Simulation summary

Formula, Space group, System, Theory, DOS within ~0.2 eV of E_F [states/eV per atom]
MoAlB MAB phase, -, 10 GPa, r2SCAN, 0.206
Co1 Ni2 Si4 Ti1, "Pm, no. 6", -, revPBE, 0.558